DFT results

Within rev-vdW-DF2, Ir(cod)Cp adsorbed on Ir(211) precovered with 7.7 O per nm² (1.82 nm² cell, cod: 1,5-cyclooctadiene) is found to have an adsorbate net charge from Bader charge analysis of 0.70 e, a Δφ on adsorption of -1.74 eV and an ω_max of the adsorbate (harmonic) of 3153 cm^-1.
Within rev-vdW-DF2, TaF5* on TaSi2(10-12) (Si-terminated) with 17.7 Ta per nm² pre-adsorbed (1.53 nm² cell) (remark: an adsorbed state may be short-lived; the layer has a lower arrangement that the search missed) is found to have an adsorbate net charge from Bader charge analysis of -1.77 e, a Δφ on adsorption of 0.25 eV and an ω_max of the adsorbate (harmonic) of 609 cm^-1.
Within rev-vdW-DF2, MoO2Cl2 adsorbed on Si-terminated Mo3Si(110) precovered with 8.9 Si per nm² (1.35 nm² cell) (remark: an adsorbed state may be short-lived) is found to have an adsorbate net charge from Bader charge analysis of -2.48 e, a Δφ on adsorption of 0.40 eV and an ω_max of the adsorbate (harmonic) of 649 cm^-1.
Within rev-vdW-DF2, Al(CH3)3 on Al/Ni-terminated NiAl(110) with 3.0 Me-amd nm⁻² preadsorbed (1.64 nm² cell, Me-amd: N,N'-dimethylacetamidinate) is found to have an adsorbate net charge from Bader charge analysis of 0.00 e, a Δφ on adsorption of 0.07 eV and an ω_max of the adsorbate (harmonic) of 3015 cm^-1.